Computed values

[r2SCAN ΔSCF on r2SCAN+rVV10 geometries] bare Co(0001), surface Co atom (bonded to 9 Co, and to Si of the adsorbate; level with the adsorbate-free surface's top heavy atom; one of 2 alike) beside the adsorbed product of the step SiH2Cl* → SiH2* + Cl* (earlier: SiH2Cl2 dissociates at its bond to Cl), coverage 1.19 per nm² (remark: its lab check passed, but had no case like this; the product may have lower forms; about the mean of a spin-split line): core-level Co 2p3/2 binding-energy shift (relative to the substrate's own line) = -0.05 eV, initial-state part of the Co 2p3/2 shift (relative to the substrate's own line) = -0.13 eV, final-state (screening) part of the Co 2p3/2 shift (relative to the substrate's own line) = 0.08 eV
[r2SCAN] cubic Nb (niobium metal) in Im3̄m, Ir dissolved (remark: this method missed its lab check on differences between solutes): equilibrium activation energy of diffusion by vacancies, from its most stable site = 4.52 eV
[HSE06] zinc-blende AlAs in F-43m, vacancy of As, net spin 1 μB at charge +2 and 0 μB at charge +1 (remark: one charge is never the lowest (negative U); from an extrapolated curve; such values missed their lab check): relaxation energy (charge +2, from the geometry of charge +1) = 0.71 eV, Huang Rhys factor (charge +2, from the geometry of charge +1) = 43
[transition-state theory on HSE06-D3(BJ)//r2SCAN+rVV10] otherwise clean Ge(001)-(2×1) surface, reaction AsH* → As* + H* (decomposition of an adsorbed fragment; the group's H moves to a surface Ge atom that is two bonds from its site) bridging the two atoms of one dimer (Ge and Ge), lateral cell area of 2.56 nm² (remark: r2SCAN+rVV10 missed its lab check on barriers): log10 of the rate constant of crossing the barrier in s⁻¹ (300 °C) = 2.6, log10 of the rate constant of crossing the barrier in s⁻¹ (400 °C) = 4.2, log10 of the rate constant of crossing the barrier in s⁻¹ (500 °C) = 5.3
[r2SCAN] ordered Hf₀.₅Zr₀.₅O₂ in Pc, (Y_{Zr} + Ga_{Hf}) complex, ordered alloy, ground-state structure in each charge state (remark: not checked against measurements): lowest principal value of the elastic dipole (positive if it expands the crystal) (charge 0) = 5.6 eV, middle principal value of the elastic dipole (positive if it expands the crystal) (charge 0) = 13.5 eV, highest principal value of the elastic dipole (positive if it expands the crystal) (charge 0) = 15.9 eV
[PW6B95-D3(BJ)//ωB97X-D3(BJ)] product complex of the gas-phase ligand exchange Ru(acac)2(CO)2 + AlCl3 → Ru(acac)Cl(CO)2 + Al(acac)Cl2, singlet; acac: acetylacetonate (remark: not checked against measurements): enthalpy at 298 K relative to the separated reactants = -213.2 kJ/mol
[transition-state theory with Eckart tunneling on r2SCAN-D4//ωB97X-D3(BJ)] the gas-phase protolysis Ta(CH3)3Cl2 + CH3SH → Ta(CH3S)(CH3)3Cl + HCl (remark: the same calculation in ωB97M-V missed its lab check on rates): log10 of the rate constant in cm³ molecule⁻¹ s⁻¹ (100 °C, high-pressure limit) = -24.4, log10 of the rate constant in cm³ molecule⁻¹ s⁻¹ (200 °C, high-pressure limit) = -22.2, log10 of the rate constant in cm³ molecule⁻¹ s⁻¹ (300 °C, high-pressure limit) = -20.8, log10 of the rate constant in cm³ molecule⁻¹ s⁻¹ (400 °C, high-pressure limit) = -19.7
[PBEsol ΔSCF on r2SCAN+rVV10 geometries] clean Cu(111) surface, surface Cu atom (bonded to 9 Cu, and to Si of the adsorbate; level with the adsorbate-free surface's top heavy atom) beside intact adsorbed SiCl3, surface concentration Γ = 1.14 nm⁻² (remark: its lab check passed, but had no case like this): core-level Cu 2p3/2 binding energy (from the Fermi level, calibrated to one measured line) = 933.22 eV, core-level Cu 2p3/2 binding-energy shift (relative to the substrate's own line) = 0.41 eV
[r2SCAN on r2SCAN+rVV10 geometries] vitreous Zr₂Al₂O₇, one N2 molecule, at one cell's bottleneck, in a ring of 3 Al, 2 Zr and 5 O atoms, centred 1.45 Å from the nearest atom of the undisturbed glass, closest contact N to O 2.20 Å (remark: not checked against measurements; a learned potential made the glass; bonds of the glass change; for the intact gas, which may also react with the glass; a lower path may be missing): barrier to permeation (highest point of the easiest path through the glass, relative to the free gas) = 5.35 eV, barrier to diffusion (highest point of the easiest path through the glass, relative to the lowest site) = 4.06 eV
[r2SCAN] amorphous Ta₄₀W₃₅Si₂₅ with one Ta atom replaced by In, mean across local environments, one per site (remark: not checked against measurements; a learned potential made the glass; only 2 sites gave a value): substitution energy (against bulk In and bulk Ta) = 1.96 eV
[r2SCAN+rVV10] SiHMe3 adsorbed on hydroxylated rutile SnO2(110), with 4.7 terminal OH and 4.7 bridging OH per nm², coverage 0.78 per nm², reacted: split into SiC3H9 (on O) and OH (with O from the surface, unbound), 1 Si-H bond opened (remark: not checked against measurements; electrons probably enter the slab's conduction band, so it's sensitive to the cell and method; depends on the slab's thickness; other products may be lower): reactive adsorption energy from the gas (negative if exothermic) = -0.53 eV
[HSE06] GaN (gallium(III) nitride), (Li_{Ga} + Al_{Ga}) complex, charge 0, spin 1, about C1 symmetry, nucleus: N with 3 Ga at 1.89 to 1.91 Å and 1 Li at 1.92 Å, 3.4 Å from the atom with the most spin: principal ¹⁴N hyperfine value (smallest in size) = 0.96 MHz, principal ¹⁴N hyperfine value (middle in size) = 1.60 MHz, principal ¹⁴N hyperfine value (largest in size) = 5.51 MHz, core-polarization part of the isotropic ¹⁴N hyperfine coupling = -1.64 MHz
[r2SCAN] interstitial Mg in amorphous Ta₃₉Al₁₄N₄₇, inserted into the largest voids, then relaxed, average over sites (remark: a learned potential made the glass): Bader charge of Mg (at rest) = 1.69 e, Bader volume of Mg (at rest) = 5.0 Å³, magnetic moment of Mg (at rest) = 0 μB, distance from Mg to its nearest atom (at rest) = 2.05 Å
[transition-state theory with Eckart tunneling on PW6B95-D3(BJ)//ωB97X-D3(BJ)] gas-phase protolysis MoCp2Cl2 + CH3OH → Mo(CH3O)Cp2Cl + HCl (remark: the same calculation in ωB97M-V missed its lab check on rates): log10 of the rate constant in cm³ molecule⁻¹ s⁻¹ (100 °C, high-pressure limit) = -28.0, log10 of the rate constant in cm³ molecule⁻¹ s⁻¹ (200 °C, high-pressure limit) = -25.3, log10 of the rate constant in cm³ molecule⁻¹ s⁻¹ (300 °C, high-pressure limit) = -23.5, log10 of the rate constant in cm³ molecule⁻¹ s⁻¹ (400 °C, high-pressure limit) = -22.2
[PBEsol] β-Si₃N₄(0001) with 6.0 OH/nm² and 6.0 NH/nm², band of the rock of CH3 bonded to Si (mixed with the antisymmetric Si-C stretch of CH3 bonded to Si; the 2nd highest in wavenumber of 3 such; 2 modes per cell) at the reacting site after the step O-H* + SiMe3(NMe2) → O-SiMe3* + HNMe2, A_cell = 1.5 nm² (remark: not checked against measurements; the product may have lower forms): infrared intensity (per cell, field normal to the surface) = 0.2 km/mol
[r2SCAN+rVV10] Si(110), with one H on each top Si atom, etch step (*Si)(*SiH)Si(OH)2 + HF(g) → (*SiH)SiF(OH)2 + *SiH (HF breaking the Si-Si back bond; once the site has reacted with 1 H2O), 1.25 nm² cell: Si-F distance at the transition state (a bond that the reaction forms) = 2.19 Å, Si-H distance at the transition state (a bond that the reaction forms) = 2.12 Å, F-H distance at the transition state (a bond that the reaction breaks) = 0.99 Å, Si-Si distance at the transition state (a bond that the reaction breaks) = 3.13 Å
[HSE06 on r2SCAN geometries] amorphous In-Zn oxide (In:Zn = 1:3), H atom (neighbours Zn at 1.63 Å (which has 4 O), Zn at 1.71 Å (4 O); nearest O at 2.35 and 2.51 Å) at an O vacancy with one H 2.1 Å away (charge -1; as H on metal; the missing O was bonded to 2 In and 2 Zn; the metals nearest to the vacant site are Zn at 1.7 Å, In at 2.0 Å, Zn at 2.3 Å, In at 2.6 Å and Zn at 2.6 Å) (remark: such values missed their lab check, which had only other elements; a learned potential made the glass; it may ionize in a larger cell; metals trap two of the electrons, and in HSE06 such forms are almost never as stable as charge +1): quadrupole coupling C_Q of ²H = 0.092 MHz, field-gradient asymmetry η = 0.08
[r2SCAN] 2H-WS2 in P63/mmc, N on S's site next to Nb on W's site, 2H polytype, at the measured lattice, charge 0, Cs symmetry, local vibrational mode: the 3rd highest of 5: isotope shift of the harmonic wavenumber (¹⁵N in place of ¹⁴N at the defect's N) = -18.9 cm-1
[HSE06-D3(BJ)//r2SCAN+rVV10] otherwise adsorbate-free AlN(101̄0), reaction Al(CH3)2* + H* → AlCH3* + CH4(g) (elimination from an adsorbed fragment; the group's CH3 leaves with the other site's H) at two bonded surface atoms (Al-H and N-Al(CH3)2), lateral cell size 1.23 nm² (remark: its k-points omit Γ, so the gap may be too wide; the surface rearranged as it relaxed): calculated gap of the thin slab with its surface states (before the step) = 4.21 eV, highest occupied level of the slab (before the step, relative to vacuum) = -6.65 eV, lowest unoccupied level of the slab (before the step, relative to vacuum) = -2.44 eV, calculated gap of the thin slab with its surface states (after the step, with any gaseous product gone) = 2.44 eV, highest occupied level of the slab (after the step, with any gaseous product gone, relative to vacuum) = -4.79 eV, lowest unoccupied level of the slab (after the step, with any gaseous product gone, relative to vacuum) = -2.35 eV
[rev-vdW-DF2] Ag/RuO₂(110) (single adatom, bare surface) (remark: the same calculation in r2SCAN+rVV10 missed its lab check on metal adatoms): adsorption energy from the free atom (negative if bound) = -1.627 eV
[optB86b-vdW] parallel bilayer of H-WTe2 on SnS2 sliding from AbC AbA to AbC BcB stacking, stacking listed bottom to top, anions in uppercase, layers strained to a common in-plane lattice constant (remark: not checked against measurements; rough, as the gap is nearly or fully closed; sensitive to the choice of valence shells): interlayer binding energy (in AbC BcB stacking) = 23.56 meV/Å², sliding barrier (out of AbC BcB stacking) = 25.90 meV per unit cell, sliding barrier per area (out of AbC BcB stacking) = 2.319 meV/Å², sliding barrier (out of AbC AbA stacking) = 15.38 meV per unit cell, peak interlayer shear stress (out of AbC BcB stacking) = 525 MPa
[binary-encounter-Bethe (BEB) theory on G0W0 levels//ωB97X-D3(BJ)] gaseous GeHBr3, name: tribromogermane (remark: not checked against measurements): total electron-impact ionization cross section at 100 eV = 15.0 Å², total electron-impact ionization cross section at 200 eV = 11.1 Å², total electron-impact ionization cross section at 500 eV = 6.13 Å², total electron-impact ionization cross section at 1000 eV = 3.62 Å²
[LAK on r2SCAN geometries] amorphous-phase In₂O₃, In atom (bonded to 6 O; 2.73 Å from the defect) (the higher in coupling of 2 such) at interstitial H (charge -1; as a hydroxyl; nearest metals In at 2.6 Å, In at 2.7 Å, In at 2.7 Å, In at 2.7 Å and In at 2.9 Å) (remark: such values missed their lab check, which had only other elements; a learned potential made the glass; it may ionize in a larger cell; metals trap two of the electrons, and in HSE06 such forms are almost never as stable as charge +1): quadrupole coupling C_Q of ¹¹⁵In = 195 MHz
[r2SCAN] amorphous In-Ga-Zn oxide (In:Ga:Zn = 3:1:1), Ga atom (bonded to 4 O; 3.31 Å from the defect) at an O vacancy holding two H (charge +2; as one H on metal and a hydroxyl; the missing O was bonded to 2 In and 1 Ga; nearest metals Ga at 1.7 Å, In at 2.3 Å, In at 2.9 Å, In at 3.3 Å and Zn at 3.4 Å) (remark: such values missed their lab check; a learned potential made the glass; includes a lasting rearrangement of the glass): quadrupole coupling C_Q of ⁷¹Ga = -16.6 MHz, field-gradient asymmetry η = 0.60